Computed values

[DFT-HSE06] Li₂AlF₆ [P3̄m1, no. 164] (remark: without LO-TO splitting): top zone-centre optical mode = 626 1/cm
[DFT-r2SCAN] TiNbMoN₃ [Cm, no. 8]: near-Fermi-level density of states (DOS, window half-width ≈ 0.2 eV) = 0.150 states/eV per atom
[DFT-HSE06] W₃Rh₅ [Amm2, no. 38]: bulk modulus B0 = 326 GPa
[DFT (LDA)] Fe2Ni2In [R-3m]: magnetic moment = 1.28 Bohr magnetons per atom